Compound	Space group	System	Theory	Remark	Result
layer of adsorbed CH3O on aluminum-terminated RuAl (100)	-	1.07 nm² cell	rev-vdW-DF2	not checked against measurements	average formation energy per adsorbate at a coverage of 0.9 nm⁻², relative to gas-phase CH4, H2O and H2 -0.34 eV; average formation energy per adsorbate at a coverage of 2.8 nm⁻², relative to gas-phase CH4, H2O and H2 -0.37 eV; average formation energy per adsorbate at a coverage of 5.6 nm⁻², relative to gas-phase CH4, H2O and H2 -0.33 eV; average formation energy per adsorbate at a coverage of 7.4 nm⁻², relative to gas-phase CH4, H2O and H2 -0.28 eV; average formation energy per adsorbate at a coverage of 8.4 nm⁻², relative to gas-phase CH4, H2O and H2 -0.22 eV; average formation energy per adsorbate at a coverage of 11.2 nm⁻², relative to gas-phase CH4, H2O and H2 0.17 eV
third transition state in the aqueous cleavage of the Si-Ge bond of SiH2F-GeH3 (a cluster model of SiGe) by F⁻	-	3 further explicit waters, etchant at 1 mol/L, associative path; at this point: Si-Ge breaks	ωB97M-V/SMD//B3LYP-D4	-	Wiberg index of the scissile Si–Ge bond to the leaving group 0.34; IAO net charge q(Si) of the central atom 1.34 e; intrinsic atomic orbital (IAO) charge of the departing germanium -0.24 e
BC/RhSi(011) (MnP-type, Si-terminated, axes b < a < c)	-	-	rev-vdW-DF2	-	adsorbate net charge from Bader charge analysis -1.72 e; ΔΦ_ads at an area of 1.58 nm² per adsorbate 0.11 eV; highest harmonic vibrational frequency of the adsorbate 1494 cm^-1
Hf0.5Zr0.5O2:Mg (Pca2₁, 3.12% cation-site substitution, 1.56% of O sites vacant for charge balance)	-	(001) film at -3% biaxial strain, one quasi-random Zr16Hf15MgO63 cell, uniform polarization reversal through the tetragonal structure	r2SCAN+rVV10	not checked against measurements	ferroelectric switching energy barrier 53.5 meV per formula unit; total energy change on polarization reversal with the dopant configuration frozen 14.5 meV per formula unit; c-axis spontaneous polarization, half the polarization change on switching 58.5 μC/cm²
amorphous In-Zn-O with In:Zn = 2:1	-	O atom (bonded to 4 In at 2.15 to 2.21 Å), defect-free, quenched sample 2	HSE06 on r2SCAN geometries	such values missed their lab check; a learned potential made the glass	C_Q(¹⁷O) 2.05 MHz
production of OH⁻ plus HOCO by dissociative attachment of a free electron to vapor-phase CO(OH)2	-	parent molecule: carbonic acid	r2SCAN-D4//ωB97X-D3(BJ)	not checked against measurements	thermochemical onset at 0 K 3.03 eV
kotulskite (PdTe)	P6_3/mmc	-	PBEsol + Boltzmann transport with electron-phonon scattering	the same calculation in r2SCAN missed its lab check on Hall coefficients for a constant mean free path; may not be converged	295 K ordinary Hall coeff. (low field, B along a, − for electrons, + for holes) 1.16 ×10⁻¹⁰ m³/C; initial slope dρ_H/dB of the ordinary Hall resistivity at 295 K for B ∥ c (negative if electron-like) -1.74 ×10⁻¹⁰ m³/C; low-field ordinary Hall constant at 295 K, averaged over field directions (positive if hole-like) 0.193 ×10⁻¹⁰ m³/C; μ_Hall (295 K, e-ph scattering only, from direction-averaged quantities) 0.81 cm² V⁻¹ s⁻¹
gas-phase ligand exchange Ru(acac)2(CO)2 + SiH2Cl2 → Ru(acac)Cl(CO)2 + SiH2ClOC(CH3)(CHC(CH3)(O))	-	acac: acetylacetonate	ωB97M-V//ωB97X-D3(BJ)	not checked against measurements	enthalpy of reaction at 298 K 82.0 kJ mol⁻¹; free enthalpy of reaction ΔrG at 100 °C and 1 bar 67.6 kJ mol⁻¹; free enthalpy of reaction ΔrG at 200 °C and 1 bar 63.3 kJ mol⁻¹; free enthalpy of reaction ΔrG at 300 °C and 1 bar 59.1 kJ mol⁻¹; free enthalpy of reaction ΔrG at 400 °C and 1 bar 54.7 kJ mol⁻¹
amorphous SiO2 with 4.1 OH per nm²	-	Si atom (in a molecule with no bond to the surface; bonded to N and 3 C; one of 2 alike) of intact adsorbed SiMe3(NHSiMe3), coverage 0.69 per nm²	r2SCAN ΔSCF on r2SCAN+rVV10 geometries	its lab check passed, but had no case like this; one small patch, and a learned potential made the glass; the surface is metastable, as it has a lower form	silicon 2p3/2 ionisation energy referred to the adsorbate-free surface's vacuum level after calibration against a single measured line 105.75 eV; Si 2p3/2 BE shift from the substrate signal -3.11 eV; initial-state contribution to the Si 2p3/2 core-level shift relative to the substrate peak -2.72 eV; screening component of the substrate-referenced silicon 2p3/2 binding-energy shift -0.39 eV
CuAl2	I4/mcm	Ru_{Cu}, rich limits set by the pure elements or spontaneous vacancies, ignoring other compounds	PBEsol on r2SCAN geometries	not checked against measurements	defect formation energy of dissolved Ru, Cu-rich chemical potentials, bulk Ru reference -0.74 eV; defect formation energy of dissolved Ru, Al-rich chemical potentials, bulk Ru reference -1.27 eV
amorphous MoO3 slab with a surface OH density of 4.1 per nm², modeling the native oxide on molybdenum	-	reaction [C2H3O2]* + Ru(tmm)(CO)3 → [C2H3O2]Ru(tmm)(CO)2* + CO (Ru(tmm)(CO)3 = tricarbonyl(trimethylenemethane)ruthenium) at a full inhibitor layer of acetic acid (bound by AcOH + OH* → C2H3O2* + H2O; 4.1 per nm²), less one molecule per cell,, 1.46 nm² cell	optB88-vdW//r2SCAN+rVV10	not checked against measurements; a structure isn't fully relaxed; an unconfirmed saddle; one patch of a glass that a learned potential made; the reference layer relaxed to a lower form	apparent barrier (transition state vs. separated reactants) 1.03 eV; ΔE‡ (from the adsorbed state) 1.75 eV
amine-functionalized monoclinic HfO2(001) bearing 3.8 bridging NH2 and 3.8 bridging OH groups per square nanometer	-	C atom (in C2H3O2; bonded to 2 O and C) of reacted acetic acid (split into C2H3O2 (on Hf) and H (on N)), coverage 0.95 per nm²	PBEsol ΔSCF on r2SCAN+rVV10 geometries	not checked against measurements; the surface is metastable, as it has a lower form; other products may be lower; less sure, as electrons probably drifted into a level that the hole pulls down	C 1s CLS vs. the C site with 2 O and one C as bonded neighbors in gas-phase AcOH -2.17 eV
the reaction H2* → 2 H* on Ir(111) precovered with 3.1 acac per nm²	-	1.61 nm² cell, acac: acetylacetonate	harmonic transition-state theory on r2SCAN+rVV10//rev-vdW-DF2	the same calculation in rev-vdW-DF2 missed its lab check on clean surfaces' barriers; the layer rearranges into a lower form than its reference; the layer has a lower arrangement that the search missed; the search may have missed a lower arrangement of the layer; no saddle, as the path falls straight to the products	log10 of the reverse reaction rate per site in s⁻¹ at unit coverages and 300 °C 8.1
a-Si3N4 surface bearing 4.3 NH2 groups and 4.3 NH groups per nm²	-	reaction ZrCp(NMe2)3 → ZrC11H23N3* (in which the surface's N-Si bond parts; ZrCp(NMe2)3 = (cyclopentadienyl)tris(dimethylamido)zirconium), 1.16 nm² cell	HSE06-D3(BJ)//r2SCAN+rVV10	not checked against measurements; its edge-sharing tetrahedra may be unusually reactive; one patch of a glass that a learned potential made; other bonds change too; the slab has a lower form	reaction energy to the adsorbed products relative to the separated reactants (annealed surface) -1.56 eV
gas-phase dissociation n-C5H12 → nBu + CH3	-	parent molecule: pentane	CCSD(T)//ωB97X-D3(BJ)	not checked against measurements	bond dissociation energy at 0 K 3.76 eV
amorphous Ga-Zn-O with Ga:Zn = 5:1	-	Ga atom (neighbours O at 1.82, 1.84, 1.84 and 1.85 Å; nearest metal Ga at 2.80 Å; 4.08 Å from the defect) at an O vacancy (charge +1; the missing O was bonded to 3 Ga and 1 Zn; nearest metals Ga at 1.6 Å, Zn at 2.2 Å, Ga at 2.5 Å, Ga at 2.5 Å and Ga at 3.2 Å)	LAK on r2SCAN geometries	a learned potential made the glass; this form is never the stable one in HSE06	local s spin magnetization inside the PAW sphere 0.007 electrons; p-orbital spin population in the atom's PAW sphere 0.007 electrons; d-orbital spin population in the atom's PAW sphere 0.000 electrons